clean (-111) face of HfO₂ in the monoclinic phase, F atom (bonded to W, and to Hf of the surface; one of 2 alike) of intact adsorbed WF6, adsorbed at a surface density of 0.76 × 10¹⁴ per cm² by r2SCAN+rVV10 (remark: at best metastable, as a reacted form is lower) → length of the F–W bond 2.14 Å, adsorbate–substrate bond distance d(F–Hf) 2.12 Å, height z (z = 0 at the top heavy atom of the adsorbate-free surface) 0.6 Å
surface-bound Si₂Cl₆ on PtSi (011) in the b < a < c axis setting, Si-terminated by optB88-vdW//rev-vdW-DF2 (remark: the same calculation in rev-vdW-DF2 missed its lab check on binding energies) → ΔG_ads (harmonic approximation, 200 °C, 10 Pa) 0.63 eV, ΔG_ads (harmonic approximation, 300 °C, 10 Pa) 0.88 eV, ΔG_ads (harmonic approximation, 400 °C, 10 Pa) 1.14 eV
e + CoF₂(OH) → F + CoF(OH)+ + 2e (dissociative ionization, gas phase) by CCSD(T)//ωB97X-D3(BJ) (remark: not checked against measurements) → thermodynamic threshold (T = 0 K) 13.38 eV
gas-phase reaction Mg(triaz)2 → Mg(triaz) + triaz, triaz: 1,3-diisopropyltriazenido by ωB97M-V//PBE0-D3(BJ) (remark: not checked against measurements) → bond dissociation enthalpy (BDE) at 298 K 436.8 kJ/mol, Gibbs free energy change of the reaction at 298 K and 1 bar 374 kJ/mol, Gibbs free energy change of the reaction at 500 K and 1 bar 328 kJ/mol, Gibbs free energy change of the reaction at 700 K and 1 bar 283 kJ/mol
Gd-doped wurtzite AlN with Gd on 33.3% of cation sites, (0001) film, -2% biaxial strain, Al₃₂Gd₁₆N₄₈ SQS cell, homogeneous polarization switching via the h-BN-like structure by PBEsol → spontaneous polarization P_s (half the switched charge along c) 118.2 μC/cm²
HfO₂ in the tetragonal P42/nmc phase with 6.25% titanium substitution on the cation sublattice, polar-phase (111) in-plane lattice, ε_∥ = -2%, this phase in its lowest-energy epitaxial orientation, single quasirandom Hf₃₀Ti₂O₆₄ supercell by LDA (remark: the same calculation in r2SCAN+rVV10 missed its lab check; the tetragonal cell is distorted, and is tetragonal only on average) → mean static dielectric constant at fixed strain 23.9, static ε^S_33 in the film frame, fourfold axis at ~55° to the film normal 17.7, smallest principal value of ε_r^S (static) 16.4, intermediate principal static dielectric constant at constant strain 20.3, largest principal static ε_r at constant strain 35.1
gas-phase reaction Ti(OMe)3(OiPr) → Ti(OMe)3 + OiPr by a collision-limit estimate on ωB97M-V//PBE0-D3(BJ) (remark: not checked against measurements; unsure, as CCSD(T) disagrees) → log10 of the upper limit to the high-pressure-limit rate constant (s⁻¹) at 200 °C -21.2, log10 of the upper limit to the high-pressure-limit rate constant (s⁻¹) at 300 °C -13.8, log10 of the upper limit to the high-pressure-limit rate constant (s⁻¹) at 400 °C -8.6
the asymmetric 48.2° grain boundary (5 -7 1)/(-1 -1 1) (Σ15) in L12 Al3Sc by r2SCAN (remark: not checked against measurements) → grain boundary energy 1.09 J/m^2
diamond-cubic Ge [Fd-3m], Te on Ge's site, charge +2, no free-carrier scattering, 1e20 defects/cm³ by HSE06 (partly with r2SCAN force constants) + T-matrix and Boltzmann transport (remark: the same calculation in r2SCAN missed its lab check on dopants that give free carriers; from a small supercell, whose images affect the defect strongly) → mean phonon-defect scattering rate at 0.5 THz (mass perturbation only) 0.0062 ns⁻¹, mean phonon-defect scattering rate at 1 THz (mass perturbation only) 0.12 ns⁻¹, mean phonon-defect scattering rate at 1.5 THz (mass perturbation only) 1.1 ns⁻¹, mean phonon-defect scattering rate at 2 THz (mass perturbation only) 12 ns⁻¹, mean phonon-defect scattering rate at 3 THz (mass perturbation only) 10 ns⁻¹, mean phonon-defect scattering rate at 4 THz (mass perturbation only) 4.2 ns⁻¹
the gas-phase reaction NH3 + Si(OH)3(Si(OH)3) → SiH(OH)3 + Si(OH)3(NH2), second reactant: a molecular model of an oxygen vacancy, which is an Si-Si bond; surface modeled: silica by r2SCAN-D4//ωB97X-D3(BJ) (remark: not checked against measurements; another of the model's groups binds in the highest saddle, which may lie too low; one step's saddle wasn't found in DFT) → relative enthalpy ΔH of the singlet TS in step 1 of 2 at 298 K (separated reactants as zero) 78.0 kJ/mol
protonic defect bonded to O at the (100) 180° domain wall of ferroelectric orthorhombic Hf₀.₅Zr₀.₅O₂ (space group Pca2₁), with the tetragonal pattern reversed and the polar layers in register, cations ordered in planes that alternate along c, charge +1, defect at (0.25, 0.75, 0.25) of the non-polar parent's cell, 3-fold O site, one defect per 51 Å² of wall, wall moving with oxygen crossing the cation plane by LDA on r2SCAN+rVV10 geometries (remark: not checked against measurements) → domain-wall motion barrier without the defect, for the same wall area 0.138 eV
perovskite SrSnO3, (001) film at +2% biaxial strain, space group Pnma, pseudocubic axes a ≤ b by PBEsol (remark: not checked against measurements) → length of lattice vector a 4.125 Å, b-axis length 4.125 Å, c lattice parameter 3.984 Å, V per formula unit 67.79 Å3, avg. ∠M–X–M (X = anion linking MX₆ octahedra) 155.9 °